A Hg-on-Hf substitution in monoclinic hafnium oxide (charge -3, spin 1/2, about C1 symmetry, nucleus: O with 2 Hf at 1.93 to 2.02 Å and 1 Hg at 2.31 Å, 2.31 Å from the atom with the most spin) was studied in HSE (remark: this charge is never the stable one), where its isotropic part of the ¹⁷O hyperfine tensor equals -77.5 MHz, its anisotropic ¹⁷O hyperfine coupling constant b (A∥ = a + 2b) equals -6.26 MHz, its quadrupolar coupling constant χ of oxygen-17 equals -0.75 MHz, its quadrupole asymmetry parameter equals 0.87, its site spin magnetisation (Voronoi-cell integration) equals 0.056 electrons and its N_s↑ − N_s↓ in the atom's PAW sphere equals 0.009 electrons.

A complex of a Ca-on-Al substitution and a Si-on-Al substitution in sapphire (alumina) (charge -1, spin 1/2, about C1 symmetry, nucleus: O with 3 Al at 1.80 to 1.94 Å, 2.36 Å from the atom with the most spin) was studied in r²SCAN on HSE06 geometries (remark: this charge is never the stable one; in a test radical the isotropic part was over 25% off the all-electron value), where its isotropic part of the ¹⁷O hyperfine tensor equals -111 MHz and its anisotropic ¹⁷O hyperfine coupling constant b (A∥ = a + 2b) equals -11.6 MHz.